Simulation summary

Task: estimate the r2SCAN result for a film of LaPt2 on 6H-SiC(000-1).
Answer: specific interfacial energy 0.95 J/m²

Q: What does r2SCAN with HSE06 band edges give for a film of CaAu5 on boron arsenide (110) (remark: this method failed its lab check)?
A: The Schottky barrier height for electrons is 1.45 eV and the Schottky barrier height for holes is 0.31 eV.

Q: What does r2SCAN+rVV10 give for Pnma LaYO3(110) on Pmc21 InGaN2(100) [wurtzite (11-20)]?
A: The work of separation is 1.92 J/m², the shortest interatomic distance across the interface is 1.88 Å and the interface dipole barrier is -2.57 eV.

Q: What does HSE06 give for NiGe(001)/Ge(001) interface with S substituted for Ge (impurity sheet density 1.03×10¹⁴ cm⁻²) (remark: the contact is strongly strained; the reference site may not be converged; an idealized interface; the same calculation in r2SCAN failed its lab check)?
A: The segregation energy relative to bulk germanium is -2.18 eV, the impurity segregation energy (interface minus bulk NiGe) is -1.05 eV and the dopant energy difference (NiGe interior minus Ge interior) is -1.13 eV.